Simulation summary

PBEsol gives In2AlTe4 (space group I-42m) a lattice constant a of 6.942 Å and a lattice constant c of 9.833 Å.

r²SCAN predicts that Cs2 F6 Ir1 (space group No. 225) has a lattice constant a of 9.029 Å.